| Crystal | Space group | Functional | Calculated G0W0 band gap without excitonic effects [eV] |
|---|---|---|---|
| NF7C | Cm | G0W0 from r2SCAN, before the exciton | 13.32 |